First-principles data

| Compound | Space group | Case | Theory | Remark | Result |
|---|---|---|---|---|---|
| Pd₅S₂ | #2 | neutral V_Pd center (3-fold site), 28-atom cell | r2SCAN+SOC | - | density of states within about 0.4 eV of the Fermi level 0.572 states/eV per atom |
| Sc₃RhAl₃Si₂ (101̄0) surface | #189 | 17.1 Å film | vdW-DF3-opt2 | - | work function 3.68 eV |
| UPt (112̄0) surface | #166 | 8.5 Å film | LDA | doubtful | surface energy 2.02 J/m2 |
| Hf₂Zr₂N₃ | #2 | C_N center (next to 2 Hf and 4 Zr), 1 in 12 | r2SCAN+D3(BJ)-ATM | - | substitution energy 1.61 eV |
| YTi₂Rh₃ (110) surface | #123 | 8.7 Å film | r2SCAN | - | density of states within about 0.2 eV of the Fermi level 0.747 states/eV per atom |
| ordered PbSe₀.₅S₀.₅ | #129 | Bi_Pb center (next to 1 S and 5 Se), 1 in 16 | PBEsol | doubtful | substitution energy 0.36 eV |
| PtCu₆ | #148 | - | r2SCAN+SOC | - | density of states within about 0.2 eV of the Fermi level 0.300 states/eV per atom |
| HfZr2TaS8 | C2/m | Bi substituting for S (site 3 of 4), 1 in 16 | HSE06+D3(BJ) | - | substitution energy 3.46 eV |
| Cd2ZnSe3 | Cmc21 | (110) surface, 12.3 Å film | HSE12 | - | electron affinity 3.90 eV |
| VIrAl₂ | #225 | Pt_Ir center, 1 in 8 | r2SCAN | - | lattice constant a 6.075 Å; mean distance from the doped site to its 8 nearest neighbours 2.665 Å; change in volume per atom 0.208 % |
| TiNbSi₄ (001) surface | #12 | 7.2 Å film | PBEsol | - | work function 4.46 eV |
| Ag₂HgBr₄ | #82 | - | HSE06 | - | shear modulus (Hill average) 4.01 GPa; Young's modulus (Hill average) 10.53 GPa; elastic constant C11 12.70 GPa; elastic constant C12 9.40 GPa; elastic constant C13 7.24 GPa; elastic constant C33 11.39 GPa |